C at the asymmetric 104° grain boundary (2 -3 5)/(-1 0 -1) in MnP-type NiSi, lowest arrangement found, 3.16 solute atoms per nm² by r2SCAN meta-GGA (remark: the solute changed the boundary's structure; a lower structure may exist; may depend on the cell's size) → shortest C-Si distance 1.84 Å, mean Bader charge of the C solute atoms -1.62 e, mean Voronoi volume of the C solute atoms 9.4 Å³
interstitial C at the asymmetric 61.9° grain boundary (1 -5 5)/(-7 -1 1) (Σ17) in fluorite CoSi2, site ranked 56 of 107 from the most stable by a learned potential, 0.99 solute atoms per nm² by r2SCAN meta-GGA (remark: may depend on the cell's size) → shortest C-Si distance 1.80 Å, Voronoi volume of the C solute 9.6 Å³